Simulation summary

When a Ge_Bi center (site 1 of 2) in BiAs2S4 (space group P1) (1 in 4) is calculated with r²SCAN+rVV10, the net spin moment of the cell is 1 μB and the largest spin moment on one atom is 0.177 μB.
We ran MS0 on a Cu_Co center in CoPtNi2 (space group I4/mmm) (1 in 8) (remark: doubtful: the cells may be in different spin or electronic states, so their differences needn't come from the stated change) and found that its density of states within about 0.4 eV of the Fermi level is 0.598 states/eV per atom, its spin polarisation near the Fermi level is -45.10 %, its net spin moment of the cell is 30.45 μB and its largest spin moment on one atom is 2.117 μB.
When a neutral V_N center (site 1 of 8) in In7AlN8 (space group P3m1) (48-atom cell) is calculated with HSE06 hybrid DFT, the calculated widest gap near the Fermi level is 0.769 eV and the calculated gap between filled and empty levels is 0.000 eV.
When the (0 0 1) face of CsYbI3 (space group Pnma) (8.3 Å film) is calculated with HSE06 hybrid DFT (remark: 4f levels left out), the calculated band gap is 4.83 eV.
We ran HSE06 hybrid DFT on the (0 1 0) face of Rb2ZrCl4Br2 (space group C2/m) (7.2 Å film) and found that its mean distance to the nearest neighbour is 2.730 Å, its distance between the film's outermost nuclei is 6.923 Å and its shortest distance between two atoms is 2.429 Å.
When a neutral Al vacancy (14-fold site) in Ru2IrNiAl4 (space group R-3m) (32-atom cell) is calculated with BLYP, the density of states within about 0.4 eV of the Fermi level is 0.347 states/eV per atom.
We ran DFT (PBEsol) on the (10-11) face of Co2Cu2Al (space group R-3m) (6.6 Å film) and found that its net magnetic moment is 0.43 μB per atom.
When the (100) surface of Ni2AuZn (space group Pmmn) (8.5 Å film) is calculated with HSE06 hybrid DFT (remark: doubtful: the cells may differ in a second way, such as a distortion that only some of them made, so their differences needn't come from the stated change), the density of states within about 0.2 eV of the Fermi level is 0.515 states/eV per atom.
We ran r2SCAN meta-GGA on Rb2SnBr5Cl (space group I4mm) and found that its density is 3.955 g/cm³, its mean distance to the nearest neighbour is 2.839 Å, its lattice constant a is 7.573 Å, its lattice constant c is 10.61 Å, its mean distance from Br to its nearest neighbour is 2.619 Å and its mean distance from Cl to its nearest neighbour is 2.460 Å.
When Au7CdInGa2 (space group C2) is calculated with BEEF-vdW (remark: doubtful: it relaxed to a cell whose proportions differ from the given one's by over 8%), the formation energy is -0.11 eV per atom.
We ran DFT (PBEsol) on TaNb2MoW2 (space group C2/m) and found that its calculated band gap is 0.00 eV.
We ran HSE06 hybrid DFT on the (1 0 1) face of Rb2TeAt6 (space group I4/m) (6.7 Å film) and found that its ionization potential is 6.08 eV.
When an Ir_Rh center in TaNbMoRh (space group F-43m) (1 in 8) is calculated with r²SCAN+D3(BJ), the substitution energy is -0.42 eV.
When NbMo2SSe5 (space group Cm) is calculated with r²SCAN+D3(BJ), the density of states within about 0.2 eV of the Fermi level is 0.343 states/eV per atom.
When the (11-20) surface of Ga3Al2P4Sb (space group R3m) (5.9 Å film) is calculated with HSE06 hybrid DFT, the mean distance to the nearest neighbour is 2.372 Å, the distance between the film's outermost nuclei is 4.973 Å and the shortest distance between two atoms is 2.315 Å.
We ran WC on MgAg8Sn2 (space group C2/m) and found that its density of states within about 0.4 eV of the Fermi level is 0.275 states/eV per atom.
When Cs4BeAs2 (space group R-3m) is calculated with DFT-LDA, the mean electronic relative permittivity is 5.543 and the long-wavelength refractive index (mean over directions) is 2.354.
We ran HSE06 hybrid DFT on Na8Mo2N4SO3 (space group P1) and found that its density is 2.894 g/cm³, its mean distance to the nearest neighbour is 2.086 Å, its lattice constant a is 6.164 Å, its lattice constant b is 6.212 Å, its lattice constant c is 8.782 Å and its mean distance from O to its nearest neighbour is 1.864 Å.
We ran HSE06 hybrid DFT on the (1 1 0) face of Bi2OSF2 (space group Pmc2_1) (3.4 Å film) and found that its calculated smallest direct gap is 2.920 eV.
We ran WC on Na5HCl4 (space group I4/mmm) and found that its volume is 21.3 Å³ per atom.
We ran DFT (PBEsol) on an Ag_Cu center (5-fold site) in α-copper(II) orthovanadate (space group P-1) (1 in 6) (remark: doubtful: the moment doesn't fit the electron count, so bands are partly filled on this k-mesh) and found that its density of states within about 0.4 eV of the Fermi level is 0.327 states/eV per atom, its spin polarisation near the Fermi level is -14.63 %, its net spin moment of the cell is 3.339 μB and its largest spin moment on one atom is 0.546 μB.
When Ba2MgZnGe2 (space group C2/m) is calculated with SevenNet-0 (machine-learned potential), the shear modulus (Hill average) is 12.54 GPa, the Young's modulus (Hill average) is 33.45 GPa, the highest zone-centre vibration of the computed cell is 220.5 cm⁻¹, the energy of mixing from BaZnGe and BaMgGe in the P63/mmc structure is 3.627 meV/atom, the Poisson's ratio (Hill average) is 0.334 and the longitudinal speed of sound in a polycrystal is 3.272 km/s.
When a neutral Ca vacancy (site 2 of 3) in Ca5Pd4Au (space group P4/mmm) (40-atom cell, from the pure elements) is calculated with r2SCAN meta-GGA, the formation energy is 2.63 eV.
We ran optB86b-vdW on a neutral Zr-on-Sn antisite in Zr6CoSn2 (space group P-62m) (27-atom cell) and found that its density of states within about 0.4 eV of the Fermi level is 1.058 states/eV per atom.
We ran DFT (PBEsol) on the (1 0 0) face of BeHg3S4 (space group I-42m) (14.0 Å film) and found that its ionization potential is 6.29 eV.
We ran vdW-DF-cx on substitutional vanadium on the Nb site (site 2 of 2) in NbIr (space group Pmma) (1 in 12) and found that its density of states within about 0.4 eV of the Fermi level is 0.878 states/eV per atom.
We ran DFT (PBEsol) on the (11-20) surface of Au2Cu3InSn6 (space group R-3) (11.2 Å film) and found that its density of states within about 0.2 eV of the Fermi level is 0.350 states/eV per atom.
We ran vdW-DF-cx on Sr4Ca4Mg3Ag (space group P1) and found that its density of states within about 0.4 eV of the Fermi level is 1.000 states/eV per atom.
We ran PET-MAD-S 1.6 (machine-learned potential) on La3RhZn3Ge2 (space group P-62m) and found that its bulk modulus is 67 GPa.
We ran r2SCAN meta-GGA on Ca2RhZn3 (space group P6_3/mmc) and found that its formation energy is -0.44 eV per atom.
When Ir4Sb4TeS3 (space group R3) is calculated with DFT (PBEsol), the mean electron effective mass is 0.67 electron masses.
We ran DFT (PBEsol) on majindeite (Mg2Mo3O8) (remark: doubtful: a label or description may not fit the structure that was computed) and found that its formation energy is -2.25 eV per atom.